tetragonal Rh8Cr(110) surface (I4/mmm, tetragonal), 11.3 Å slab; r2SCAN+rVV10; mean density of states in a window of roughly ±0.2 eV centred on EF: 1.167 states/eV per atom